DFT results

Q: What does r2SCAN give for NaCdInI3Br (Pnma) (remark: with spin-orbit coupling)?
A: The energy relative to the most stable decomposition products is 31 meV/atom.